We ran rev-vdW-DF2 on PH2 adsorbate on Al/Cu-terminated θ-phase CuAl2(101) and found that its d_min(P–Cu), adsorbate P to surface Cu is 2.28 Å, its d_min(P–Al), adsorbate P to surface Al is 2.36 Å and its r(P–H) within the adsorbate is 1.42 Å.